DFT results

Q: What does r2SCAN-D4//ωB97X-D3(BJ) give for gas-phase dissociative attachment (e + GeH3(NiPr2) → NiPr2 + GeH3⁻) (remark: not checked against measurements)?
A: The thermodynamic threshold energy at 0 K is 1.04 eV.

Task: estimate the PBEsol on rescaled r2SCAN geometries result for a free-standing 1.12 nm thick (10-10) film of molybdenum phosphide (MoP) (No. 187) (asymmetric slab of 8 atomic layers, P-terminated top surface) (remark: this method missed its lab check on elements' work functions).
Answer: average work function of the top and bottom surfaces 4.86 eV